Simulation summary

r²SCAN+rVV10 predicts that an otherwise bare NiSi(010) slab (Pnma, with b the smallest lattice parameter) carrying 7.1 S adatoms per nm² (cell area 1.13 nm²) (remark: a rebuilt layer, which a real surface needn't reach; the starting surface has a lower form) has a N_broken (back bonds, per cell) of 6.
DFT-HSE06 predicts that a V_O–N complex near the interface of Al2O3 with Ga-terminated GaAs(001) (0.1 Å into the amorphous Al2O3 from interface 1, the upper cation-terminated (001) face of GaAs against Al2O3) (remark: one site in one model) has a net spin magnetic moment in charge state 0 of 1 μB, a shortest bond length of the N atom, to Al, charge state 0 of 1.871 Å, a net atomic charge on the N atom from IAO population analysis, charge state 0 of -0.68 e and a largest Hirshfeld atomic magnetic moment, on N, in charge state 0 of 0.65 μB.
LAK with a full core hole on r²SCAN geometries gives an O atom (neighbours Ga at 1.87 Å (which has 4 O), Ga at 1.89 Å (5 O), Ga at 1.99 Å (5 O)) in amorphous indium gallium oxide with an atomic In:Ga ratio of 1:5 (sample 5, generated by quenching, no defect introduced, smeared by 1 eV, energy axis anchored to the peak position measured for ZnO) (remark: not checked against measurements; a learned potential made the glass) an absolute height of the 1st of 3 peaks in the oxygen K-edge absorption spectrum of 1.33 Mb, an O K-edge absorption cross section at the 2nd of 3 peaks of 0.82 Mb and an O K-edge absorption cross section at the 3rd of 3 peaks of 0.53 Mb.
r²SCAN-D4/SMD//B3LYP-D4 with 12 explicit outer waters predicts that the aqueous-phase process [Ti(H2O)6]³⁺ + C2H4O7P2⁴⁻ → [Ti(C2H5O7P2)(OH)(H2O)3]⁻ + 2 H2O (ligand, in any protonation state: 1-hydroxyethane-1,1-diphosphonate) (remark: the same calculation in ωB97M-V/SMD missed its lab check; the method's mean absolute error on like measurements is 2.9 log units) has a log₁₀ K_bind (25 °C) of 21.7.
DFT-HSE06 predicts that V_O + H near the interface of a-HfO2 on a-InGaZnO4 (6.3 angstroms inside the InGaZnO4 (amorphous) from interface 1) (remark: one site in one model; the glass itself may hold the carrier; the passivant doesn't stay bonded at the defect; includes a wider rearrangement of the stack; its depth differs with its charge; this method missed its lab check) has a thermodynamic transition level ε(+3/+1) relative to the valence band maximum of amorphous InGaZnO4 of 2.35 eV.
r²SCAN ΔSCF on r²SCAN+rVV10 geometries gives an O atom (bonded to H and C, and to Zn of the surface; donating an H bond to F) of intact adsorbed iPrOH on fluorinated wurtzite ZnO(10-10), with 11.9 F per nm² (coverage 0.75 per nm²) (remark: not checked against measurements; the surface is metastable, as it has a lower form; a bond of the surface opens) an O 1s CLS relative to the O bonded to H and C in gas-phase isopropanol (iPrOH) of 1.24 eV, an initial-state part of the O 1s shift (relative to O bonded to H and C in gaseous iPrOH) of 2.86 eV and a final-state (screening) part of the O 1s shift (relative to O bonded to H and C in gaseous iPrOH) of -1.62 eV.
RPBE//r²SCAN+rVV10 predicts that the reaction O-W(NtBu)2(NMe2)* + H → O-W(NtBu)2(NMeCH2)* + H2 (hydrogen abstraction by a radical; following O-H* + W(NtBu)2(NMe2)2 → O-W(NtBu)2(NMe2)* + HNMe2; the grafted W is bonded to one O of the surface) on α-cristobalite SiO2(101) slab with 4.9 single Si–OH groups per square nanometer of surface (simulation cell of area 1.63 nm²) (remark: not checked against measurements; no other adsorption site was searched) has a ΔE_ads of the pre-reaction complex (negative when bound) of 0.07 eV.
DFT-HSE06 predicts that Ti_ad on free-standing 1L 2H-WSe2 at ε_biax = −2% (remark: the same atoms are lower as another defect; not checked against measurements) has a binding energy of the free neutral atom to the sheet (positive if bound) of 0.97 eV.
DFT-PBEsol predicts that an isolated Mo adatom on Au(111) under 3% biaxial tensile strain (remark: not checked against measurements; the adatom is only metastable, as it can enter the surface; the adatom is metastable, as it's lower once it enters or rearranges the surface; functionals disagree on its spin) has an Ed (hopping, easiest direction) of 0.115 eV and an activation barrier for atomic exchange between the adatom and the surface layer of 0.208 eV.
DFT-HSE06 gives W replacing Zn, plus added H, near the interface of an amorphous HfO2 layer on amorphous InGaZn4O7 (0.3 angstroms inside the HfO2 (amorphous) from interface 1) (remark: one site in one model; one charge is only metastable; the glass itself may hold the carrier; the passivant doesn't stay bonded at the defect; includes a wider rearrangement of the stack; this method missed its lab check) a thermodynamic transition level ε(+5/+4) relative to the valence band maximum of amorphous InGaZn4O7 of 2.80 eV.
HSE06-D3(BJ) on r²SCAN+rVV10 geometries gives one O atom on free-standing monolayer h-BN with a Stone–Wales defect (as landed from below on the face-asymmetric relaxed defect (upper side defined)) (remark: the atom heals the defect) a calculated Γ-point band gap (72-atom sheet supercell) of 5.15 eV.
r²SCAN with HSE06 band edges predicts that Mg_i in Zn4SeS3 (space group P-43m) (ordered structure, atoms exchanged with the bulk elements) (remark: a lower state may be missing; not checked against measurements) has a defect formation energy E^f for a mid-gap Fermi level of 0.62 eV and a favoured charge state with the Fermi energy at the middle of the band gap of 2 e.
rev-vdW-DF2 predicts that an ordered monolayer of the carboxylic acid C11H5F17O2 (R-COOH → RCOO* + ½ H2, R = 1H,1H,2H,2H-perfluorodecyl) on bare Ag(111) (3.47 molecules per nm², 1 per cell) (remark: this kind of calculation missed its lab check) has a ML thickness (top atom of uncoated substrate to top atom of film, leaving out H) of 14.6 Å.
rev-vdW-DF2 predicts that an ordered monolayer of the phosphonic acid C11H26NO3P (R-PO(OH)2 → RPO3H* + H*, R = 11-aminoundecyl, H* on a surface anion) on bare GaN(10-10) (4.06 molecules per nm², 2 per cell) (remark: protons moved, so the layer isn't quite the equation's product) has a number of tail bonds in the gauche conformation of 0 per cell, a mean number of adsorbate–substrate bonds of 1.5 per molecule and an average adsorbate–substrate bond length d(O–Ga) of 1.86 Å.
harmonic transition-state theory on r²SCAN+rVV10//rev-vdW-DF2 predicts that AlH(CH3)2* + CuCl* → AlH(CH3)2Cl* + Cu* over Al/Cu-terminated η2-CuAl(001), axes labelled so that b < c < a (remark: the same calculation in rev-vdW-DF2 missed its lab check on barriers) has a log10 of the forward rate constant in s⁻¹ at 200 °C, per site at unit coverages of 4.6, a log10 of the forward rate constant in s⁻¹ at 300 °C, per site at unit coverages of 6.0, a log10 of the forward rate constant in s⁻¹ at 400 °C, per site at unit coverages of 6.9 and a log10 of the reverse rate constant in s⁻¹ at 300 °C, per site at unit coverages of 10.1.
vdW-DF2 gives HNMe2 on bare ZrN(100) (molecular adsorbate, areal density 0.73 nm⁻²) a shortest bond from adsorbate N to surface Zr of 2.56 Å.
DFT-HSE06 predicts that H_i point defect near the interface of a-Al2O3 on a-SiO2 (z = 1.5 Å into a-Al2O3 (z = 0 at interface 1), nearest bonded atoms 1 O at q = +1 and 2 Al at q = -1) (remark: one site in one model; its depth differs with its charge) has a net spin magnetic moment in charge state +1 of 0.00 μB, a shortest bond length of the H atom, to O, charge state +1 of 0.983 Å and a net atomic charge on the H atom from IAO population analysis, charge state +1 of 0.38 e.
HSE06 on r²SCAN geometries predicts that bulk AlP (F-43m) in which 1.56% of the phosphorus sites are occupied by sulfur (impurity density 3.8×10²⁰ cm⁻³) (neutral dopants arranged periodically, fixed undoped r2SCAN cell, without spin-orbit interaction) (remark: not checked against measurements) has a Fermi level relative to the conduction band minimum of 0.237 eV.
transition-state theory on RPBE//r²SCAN+rVV10 predicts that the reaction Si2H6(g) → SiH3* + SiH3* (dissociative adsorption; SiH3 goes to the Ga atom and SiH3 to the P atom) at the two atoms of one dimer (bare Ga and bare P) on clean mixed-dimer GaP(001)-2×4 (simulation cell of area 2.36 nm²) (remark: r2SCAN+rVV10 missed its lab check on barriers; the path's product lies well above the lowest) has a base-10 logarithm of the forward reaction rate (s⁻¹ per vacant site) for the gaseous reactant at 1 Torr and 400 °C of -6.8, a base-10 logarithm of the forward reaction rate (s⁻¹ per vacant site) for the gaseous reactant at 1 Torr and 550 °C of -5.2 and a base-10 logarithm of the forward reaction rate (s⁻¹ per vacant site) for the gaseous reactant at 1 Torr and 700 °C of -4.0.
DD-r²SCAN predicts that Ag_In in bixbyite In2O3 (space group Ia-3) (charge-state-specific ground-state geometry) (remark: not checked against measurements) has a ΔV_rel (q = +1, EF = EV) of -2.3 Å^3 and a ΔV_rel (q = +1, EF = EC) of 3.4 Å^3.
DFT-r2SCAN gives an O atom (bonded to 3 In and 1 Ga; 2.68 Å from the defect) at an O vacancy (charge +2; the missing O was bonded to 2 In and 1 Ga; nearest metals Ga at 1.7 Å, In at 2.1 Å, In at 2.3 Å, In at 3.2 Å and Ga at 3.3 Å) in amorphous In-Ga-Zn oxide (In:Ga:Zn = 3:1:1) (remark: not checked against measurements; a learned potential made the glass; without the cell's charged background, about 0.2 eV higher per unit of positive charge; with the core hole its sign may differ) an O 1s BE shift (initial state only) vs. mean O BE of the defect-free film of 0.59 eV and an initial-state chemical shift of the O 1s XPS binding energy from the same atom's defect-free value of 0.33 eV.
transition-state theory on RPBE with r²SCAN+rVV10's prefactor predicts that an isolated Nb adatom on Ir(111) (remark: the same calculation in r2SCAN+rVV10 missed its lab check on barriers) has a hopping rate per path in the easiest direction at 25 °C of 20000 s⁻¹, a hopping rate per path in the easiest direction at 100 °C of 880000 s⁻¹, a hopping rate per path in the easiest direction at 250 °C of 6.6e+07 s⁻¹ and a hopping rate per path in the easiest direction at 400 °C of 7.3e+08 s⁻¹.
DFT-PBEsol predicts that Nd-doped layered hexagonal AlN (4.17% of cation sites, layers held flat) (fully relaxed, single Al46Nd2N48 SQS) (remark: not checked against measurements) has an E − Ewz of 210.7 meV per formula unit.
DFT-r2SCAN predicts that complex of one oxygen vacancy and 2 hydrogen atoms near the a-ZrO2/a-Al2O3 interface (0.1 angstroms inside the Al2O3 (amorphous) from interface 1) (remark: one site in one model; a metastable level in HSE06; the passivant doesn't stay bonded at the defect; the defect moves or rebonds away from this site; a nearby site is lower; a lower state of another sort isn't counted; its depth differs with its charge; the same calculation in HSE06 missed its lab check) has a thermodynamic transition level ε(+3/+2) relative to the valence band maximum of amorphous ZrO2 of 2.15 eV.
HSE06 on r²SCAN geometries gives an O atom (neighbours Ga at 1.86 Å (which has 4 O), Zn at 1.90 Å (4 O), Ga at 1.98 Å (4 O); 2.57 Å from the defect) at an O vacancy (charge +1; the missing O was bonded to 2 Ga and 1 Zn; nearest metals Ga at 1.7 Å, Ga at 2.5 Å, Zn at 2.6 Å, Ga at 2.9 Å and Ga at 3.5 Å) in amorphous In-Ga-Zn-O (In:Ga:Zn = 1:4:1) (remark: not checked against measurements; a learned potential made the glass; it may ionize in a larger cell; this form is never the stable one in HSE06) an isotropic ¹⁷O hyperfine constant a_iso of -125 MHz, a ¹⁷O hyperfine principal value (smallest in magnitude) of -117 MHz, an intermediate-magnitude principal component of the oxygen-17 hyperfine interaction of -118 MHz and a ¹⁷O hyperfine principal value (largest in magnitude) of -139 MHz.
DFT-HSE06 predicts that Rh_Ti in rhombohedral BaTiO3 (space group R3m) has a zero-phonon line energy E_ZPL for capture of an electron by the defect with charge 0 of 2.72 eV, a relaxation energy for electron capture in charge state 0 of 0.94 eV, a mean phonon energy ħω for electron capture at q = 0 of 73 meV, a lower bound on the Huang–Rhys factor S for electron capture in charge state 0 of 12.9, a configuration-coordinate crossing-point barrier for electron capture by the 0 charge state of 0.84 eV and a vertical emission energy for radiative electron capture by the 0 state of 1.78 eV.
HSE06-D3(BJ)//r²SCAN+rVV10 gives the ligand transfer F* + SOCl2 → Cl* + SOFCl, which hands Cl to a top Zr atom (originally bonded to 5 F and 3 O) on fluorinated monoclinic ZrO2(-111), with 18.0 F per nm² (1.33 nm² cell) (remark: not checked against measurements; the starting site has a lower form; the surface is metastable, as it has a lower form) a ΔE_ads before reaction (negative if bound) of -0.87 eV.
HISS + one-dimensional multiphonon theory with HSE06 coupling predicts that Os on Sn's site in rutile SnO2 (space group P42/mnm) (net spin 0 μB at charge +2 and 1 μB at charge +1, in a metastable form at charge +1) (remark: a lower electronic state was found; other routes probably dominate; such values missed their lab check badly, and real capture can be far faster) has a hole capture cross section by direct multiphonon emission at 300 K for the defect in charge state +1 of 5.1e-24 cm².
RPBE ΔSCF on r²SCAN+rVV10 geometries gives a surface Co atom (bonded to 9 Co, and to Si of the adsorbate; level with the adsorbate-free surface's top heavy atom; one of 3 alike) beside the adsorbed product of the step SiHMe3 → SiMe3* + H* on Co(0001) (clean surface) (coverage = 1.19/nm2) (remark: its lab check passed, but had no case like this; the product may have lower forms; about the mean of a spin-split line) a Co 2p3/2 CLS relative to the substrate component of -0.12 eV.
PBEsol on r²SCAN geometries predicts that substitutional vanadium on an tungsten site in a-W36Si14N50 (site-averaged) (remark: not checked against measurements; a learned potential made the glass; some hops don't start from their lowest state; some hops differ from the host atom's; sites were chosen for an easy hop of the host's atom) has an activation energy of the vacancy hop relative to that of W itself (difference in barriers minus vacancy binding) of -0.13 eV.
RPBE//rev-vdW-DF2 gives SiH2Cl2(ads) → SiH2Cl(ads) + Cl(ads) on TiSi2(111) (C54 phase, Si termination, I precoverage 5.9 nm⁻²) (A = 1.36 nm²) (remark: the surface itself rearranges; the layer has a lower arrangement that the search missed; counts from the reactant's rearranged layer; the saddle is mainly another motion than the bond's breaking) a transition-state energy relative to the separately adsorbed products of 0.77 eV.
HISS predicts that an O vacancy near the a-HfO2/monolayer-WS2 interface (distance to interface 2 = 6.1 Å, in a-HfO2, Hf coordination number 3) (remark: one site in one model; one charge is only metastable; a nearby site is lower; a lower state of another sort isn't counted; not converged with the cell's size; a lower structure may be missing; the same calculation in HSE06 missed its lab check) has a trap energy above the valence band of 1L WS2, +2/+1 transition of 3.37 eV and a trap energy above the valence band of 1L WS2, +2/0 transition of 3.12 eV.